Computed values

compound, system, method, remark, result
aqueous reaction step CH3C(O)OOH + SiF3(Ge(GeH3)3) → CH3COOH + SiF3(OGe(GeH3)3), "1 M in pure H2O, no dissociation, no explicit solvent waters", LC-ωPBE-D3(BJ)/SMD//B3LYP-D4, checked against only a few measurements, ΔG at 25 °C -445.3 kJ/mol
aqueous-phase reaction between H2O and HfF3(NH2) forming NH3 and HfF3(OH), "1 M in pure H2O, no dissociation, no explicit solvent waters", LC-ωPBE-D3(BJ)/SMD//B3LYP-D4, checked against only a few measurements, ΔG at 25 °C -72.7 kJ/mol
the aqueous reaction HF + H10F2N4Si4 (SMILES F[Si]1(F)N[SiH2]N[SiH2]N[SiH2]N1) → SiF3(NHSiH2NHSiH2NHSiH2NH2), "undissociated molecules at 1 mol/L in pure water, no explicit solvent", LC-ωPBE-D3(BJ)/SMD//B3LYP-D4, checked against only a few measurements; the continuum hydrates HF too weakly, ΔG at 25 °C -25.0 kJ/mol
aqueous reaction H14F2Si10 (SMILES F[Si]1(F)[SiH]2[SiH2][SiH]3[SiH2][SiH]([SiH2]2)[SiH2][SiH]1[SiH2]3) + HOCl → HCl + H14F2OSi10 (SMILES F[Si]1(F)O[SiH]2[SiH2][SiH]3[SiH2][SiH]([SiH2]2)[SiH2][SiH]1[SiH2]3), "1 M in pure H2O, no dissociation, no explicit solvent waters", LC-ωPBE-D3(BJ)/SMD//B3LYP-D4, checked against only a few measurements, ΔG at 25 °C -427.5 kJ/mol
HCl(aq) + Ga(OH)2(NHGaCl2(H2O))(H2O)(aq) → Ga(OH)2(NH2)(H2O)(aq) + GaCl3(H2O)(aq), "1 M in pure H2O, no dissociation, no explicit solvent waters", ωB97M-V/SMD//B3LYP-D4, checked against only a few measurements, ΔG at 25 °C -59.8 kJ/mol; ΔE_elec of reaction -47.8 kJ/mol
aqueous reaction HOCl + H14Si9 (SMILES [SiH2]1[SiH]2[SiH2][SiH]3[SiH2][SiH]1[SiH2][SiH]3[SiH2]2) → HCl + H14OSi9 (SMILES O[Si]12[SiH2][SiH]3[SiH2][SiH]([SiH2][SiH]1[SiH2]3)[SiH2]2), "1 M in pure H2O, no dissociation, no explicit solvent waters", DLPNO-CCSD(T)/CBS//B3LYP-D4 plus ωB97M-V/SMD solvation, checked against only a few measurements, ΔG at 25 °C -313.8 kJ/mol
reaction of Hf(OH)3(NHHf(OH)3) with HF in water to yield Hf(OH)3(NH2) and HfF(OH)3, "1 M in pure H2O, no dissociation, no explicit solvent waters", ωB97M-V/SMD//B3LYP-D4, checked against only a few measurements; the continuum hydrates HF too weakly, ΔG at 25 °C -119.1 kJ/mol; ΔE_elec of reaction -100.9 kJ/mol
aqueous-phase reaction between H2O2 and Hf(OH)3(OHfF3) forming HfF3(OOH) and Hf(OH)4, "1 M in pure H2O, no dissociation, no explicit solvent waters", ωB97M-V/C-PCM//B3LYP-D4, checked against only a few measurements, ΔG at 25 °C 13.8 kJ/mol